r2SCAN predicts that niobium on the zirconium site neighboring silicon on the zirconium site in monoclinic zirconia (P2₁/c) (ground-state configuration in each charge state) (remark: the supercell may bias an open shell's anisotropy; not checked against measurements) has a lowest principal value of the force dipole tensor at defect charge q = 0 (positive when it dilates the crystal) of -22.3 eV, a second-largest principal component of the elastic dipole tensor for charge state 0 (positive if the defect expands the lattice) of 3.2 eV and a largest principal value of the elastic dipole tensor in charge state 0 (positive for lattice expansion) of 4.7 eV.
harmonic transition-state theory on rev-vdW-DF2 predicts that the reaction MoO2(acac)2* + O* → MoO2(CH3C(O)CHC(CH2)O)(acac)* + OH* on Mo(111) (acac: acetylacetonate) (remark: this method missed its lab check on barriers) has a log10 of the forward rate constant in s⁻¹ at 200 °C, per site at unit coverages of 5.4, a log10 of the forward rate constant in s⁻¹ at 300 °C, per site at unit coverages of 6.7 and a log10 of the forward rate constant in s⁻¹ at 400 °C, per site at unit coverages of 7.6.
rev-vdW-DF2//r²SCAN+rVV10 predicts that the reaction Zn(C2H5)2(g) → ZnC2H5* + C2H5* (dissociative adsorption; ZnC2H5 goes to the As atom and C2H5 to the Ga atom) at a threefold atom at the trench's edge and the dimer atom that it bears (bare Ga and bare As) on clean GaAs(001)-β2(2×4) (2.55 nm² cell) (remark: not checked against measurements) has an adsorption energy prior to reaction, negative for binding of -0.78 eV and a reaction energy from separated reactants to product of -1.31 eV.
r2SCAN predicts that an In atom (bonded to 4 O; to 5 O without the defect; 2.46 Å from the defect) at an O vacancy holding two H (charge +2; as one H on metal and a hydroxyl; the missing O was bonded to 4 In; nearest metals In at 2.1 Å, In at 2.5 Å, In at 2.6 Å, In at 3.1 Å and In at 3.7 Å) in a-InGaZnO (In:Ga:Zn = 3:1:1) (remark: not checked against measurements; a learned potential made the glass; without the cell's charged background, about 0.2 eV higher per unit of positive charge; with the core hole its sign may differ) has an In 1s BE shift (initial state only) vs. mean In BE of the defect-free film of 0.48 eV and an In 1s binding energy shift in the initial-state approximation, relative to the same atom without the defect of 0.15 eV.
r²SCAN+rVV10 gives polar o-ZrO₂ co-doped with cation-site La (6.25%) and anion-site Cl (3.12%) (no applied stress, one quasirandom Zr₃₀La₂O₆₂Cl₂ supercell, single-domain homogeneous reversal, Pbcm-mediated, O crossing from one side of the cation planes to the other) an average anion displacement relative to the cations of 0.674 Å and an effective anion charge averaged over the switching path of -2.01 e.
LC-ωPBE gives a Ga dangling bond back-bonded to three N atoms near the interface of SiO₂ on the polar faces of Al₀.₂₅Ga₀.₇₅N (0.6 Å into the Al0.25Ga0.75N from interface 1, the metal face, (0001), of Al0.25Ga0.75N against SiO2, total charge 0, reaction: among the atoms of Ga• + H2S, a step that breaks Ga-O and S-H and forms Al-S, Ga-O and O-H) (remark: one path at one site in one model; not checked against measurements) a ΔE = E_final − E_initial of -0.06 eV.
r2SCAN predicts that Nb at the [11̄00](112̄1) STGB in hcp Ru (tilt axis [11̄00], boundary plane (112̄1)) (replacing the most tightly squeezed ruthenium atom, one solute atom for every 0.84 nm²) (remark: this method missed its lab check) has a segregation energy from substitutional solution in bulk ruthenium (negative when the solute is bound) of -0.10 eV.
RPBE//rev-vdW-DF2 gives the reaction cyclo[C(CH3)CH2CH2CHCH]* → MeCpH* + H* on Si-terminated ZrSi2(021) (axes c < a < b) (MeCpH: 1-methylcyclopentadiene) (remark: not checked against measurements) a ΔrE for separately adsorbed species of 0.24 eV.
PBEsol gives the band of the O-H stretch of OH bonded to Ga and In (one mode per cell) at the reacting site before the step O-HfCl3* + H2O → O-HfCl2(OH)* + HCl (earlier: HfCl4 binds at O-H and loses Cl as HCl) on amorphous InGaZnO4 with 6.9 OH per nm² (1.2 nm² cell) (remark: not checked against measurements; one small patch, and a learned potential made the glass; other bonds also changed, which the equation doesn't show) a per-cell infrared absorption intensity for light polarized normal to the surface of 9.8 km/mol.
ωB97M-V/SMD//B3LYP-D4 gives the reaction of Si(NH₂)(OH)₂-N(SiH₃)₂ (Si3N4 cluster model) with two HF in water to break the Si–N bond (1 M pre-complexed etchant, +3 explicit H2O, associative route) (remark: this method missed its lab check; the change with temperature is unreliable; probably overstates the barrier, as another protonated group would leave first; ωB97M-V's Si-N barriers are far below those from measured etch rates) a ΔG‡ at 80 °C (maximum rise in G from the reactants or any prior minimum) of 41.4 kJ mol⁻¹ and a log10 of the pseudo-first-order Eyring rate constant per bond in s⁻¹ at 80 °C and 1 mol/L preassociated etchant of 6.7.
RPBE//r²SCAN+rVV10 predicts that the reaction Ag* + CO(g) → Ag(CO)* at a top Ag atom (originally bonded to 4 Cl) on AgCl(100) (1.81 nm^2 surface supercell) (remark: not checked against measurements; the whole slab distorted, so it may not be the real surface) has an energy change on ligand uptake of -0.07 eV.
harmonic transition-state theory on RPBE//rev-vdW-DF2 predicts that the reaction SiH2I2* → SiH2I* + I* on Si-terminated IrSi(011) (axes b < a < c) precovered with 5.1 F per nm² (1.57 nm² cell) (remark: any barrier to entering the layer is left out) has a log10(reaction probability per collision from the gas) at 300 °C, site blocking by the layer ignored of -17.3.